First-principles data

Q: What does r2SCAN+rVV10 give for H2 adsorbed on a full inhibitor layer of acetic acid (bound by AcOH → C2H3O* + O* + ½ H2; 3.9 per nm²) on bare (110) face of molybdenum (1.54 nm² cell) (remark: this method missed its lab check on layers' densities and losses)?
A: The molecular E_ads, negative for exothermic adsorption is -0.07 eV.

Task: estimate the rev-vdW-DF2//r2SCAN+rVV10 result for bis(ethylcyclopentadienyl)ruthenium adsorbed on a full inhibitor layer of CF3COOH (bound by CF3COOH + OH* → C2O2F3* + H2O; 3.4 per nm²) on a-SiO2 (4.1 OH/nm²) (1.45 nm² cell) (remark: not checked against measurements; crowded by its periodic images; one patch of a glass that a learned potential made; the slab has a lower form).
Answer: molecular E_ads, negative for exothermic adsorption -0.62 eV

Q: What does HSE06-D3(BJ)//r2SCAN+rVV10 give for HfCl4 adsorbed on a full inhibitor layer of bis(dimethylamino)dimethylsilane (bound by SiMe2(NMe2)2 + H* → SiC4H12N* + C2H7N; 2.0 per nm²), less one molecule per cell, on β-Si3N4(0001) with 6.0 OH and 6.0 NH per nm² (1.50 nm² cell) (remark: not checked against measurements; includes a rearrangement of the surface; the slab has a lower form)?
A: The molecular E_ads, negative for exothermic adsorption is -1.87 eV.

Task: estimate the ωB97M-V//r2SCAN+rVV10 result for hexanethiol adsorbed on a-HfO2 (6.7 OH/nm²) (1.19 nm² cell) (remark: not checked against measurements; one patch of a glass that a learned potential made).
Answer: molecular E_ads, negative for exothermic adsorption -1.33 eV

Q: What does optB88-vdW//r2SCAN+rVV10 give for methoxo(methyl)bis(methylcyclopentadienyl)hafnium adsorbed on a full inhibitor layer of butanethiol (bound by BuSH → C4H9* + S* + ½ H2; 2.7 per nm²), less one molecule per cell, on bare W(110) (1.48 nm² cell) (remark: not checked against measurements)?
A: The molecular E_ads, negative for exothermic adsorption is -1.26 eV.

Task: estimate the optB88-vdW//r2SCAN+rVV10 result for MoO2Cl2 adsorbed on a full inhibitor layer of acetic acid (bound by AcOH + OH* → C2H3O2* + H2O; 5.4 per nm²), less one molecule per cell, on a-Al2O3 (7.2 OH/nm²) (1.11 nm² cell) (remark: not checked against measurements; one patch of a glass that a learned potential made; the reference layer relaxed to a lower form; the slab has a lower form).
Answer: molecular E_ads, negative for exothermic adsorption -1.13 eV

Task: estimate the optB88-vdW//r2SCAN+rVV10 result for tris(dimethylamino)silane adsorbed on a full inhibitor layer of aniline (bound by aniline → C6H6N* + ½ H2; 1.9 per nm²) on bare (0001) face of ruthenium (1.57 nm² cell) (remark: not checked against measurements).
Answer: molecular E_ads, negative for exothermic adsorption -1.05 eV

Task: estimate the rev-vdW-DF2//r2SCAN+rVV10 result for tetrakis(ethylmethylamido)hafnium adsorbed on a full inhibitor layer of butylphosphonic acid (bound by BuPO3H2 → PC4H10O3* + ½ H2; 5.4 per nm²) on bare (111) face of copper (1.48 nm² cell) (remark: not checked against measurements).
Answer: molecular E_ads, negative for exothermic adsorption -0.52 eV

Task: estimate the r2SCAN+rVV10 result for H2 adsorbed on AlN(0001), with NH2 on three in four of the top Al atoms and NH3 on the rest, carrying the product of Ru(tmm)(CO)3 → Ru(tmm)(CO)2* + CO (1.00 nm² cell) (remark: not checked against measurements; the polar slab has an unscreened field; the precursor's own reaction is doubtful).
Answer: molecular E_ads, negative for exothermic adsorption -0.08 eV

Q: What does rev-vdW-DF2//r2SCAN+rVV10 give for bis(cyclopentadienyl)ruthenium adsorbed on a full inhibitor layer of butylphosphonic acid (bound by BuPO3H2 → PC4H10O3* + ½ H2; 5.6 per nm²) on bare TiN(100) slab (1.78 nm² cell) (remark: not checked against measurements; its electronic state is in doubt)?
A: The molecular E_ads, negative for exothermic adsorption is -0.38 eV.